Computed values

crystal & space group & system & method & remark & density of states within about 0.4 eV of the Fermi level [states/eV per atom] \\
\hline
hexagonal chromium heminitride & - & Ti_Cr center, 1/18 substitution & HSE06 hybrid DFT & - & 0.638 \\
YNi2Ga & P63/mmc, #194 & - & DFT-LDA & - & 0.612 \\
Ba3In3Ga2 & P63/mmc, #194 & neutral Vac_Ba center (14-fold site), 32-atom supercell & r2SCAN meta-GGA & - & 0.499 \\
B20 nickel monosilicide & P213, #198 & W_Si center, 1/16 substitution & r2SCAN meta-GGA & - & 0.391 \\
ScSbSeTe2 & C2/m, #12 & neutral Vac_Se center (next to 6 Sc), 30-atom supercell & r2SCAN+D3(BJ) & - & 0.249 \\
infinite-layer SrCuO2 & P4/mmm, #123 & Ce_Sr center, 1/8 substitution & r2SCAN meta-GGA & doubtful & 0.266 \\
BaPt4Ge12 & Im-3, #204 & Cu_Pt center, 1/8 substitution & HSE06 hybrid DFT & - & 0.403 \\
Mg2LaPt2 & I4/mmm, #139 & - & r2SCAN+rVV10 & - & 0.440 \\
NbW2S3Se3 & Cm, #8 & - & r2SCAN+D3(BJ) & - & 0.309 \\
Cu3Sn & P63/mmc, hexagonal & rhenium-for-tin substitution, sublattice concentration 1/6 & HSE06 hybrid DFT & - & 0.295 \\
HfTa7C8 & P2/m, #10 & neutral Hf_Ta center (site 5 of 5), 32-atom supercell & HSE06 hybrid DFT & - & 0.245 \\
Ti5Pt3 & P-4m2, #115 & neutral Vac_Ti center (6-fold site), 32-atom supercell & DFT (PBEsol) & - & 0.879 \\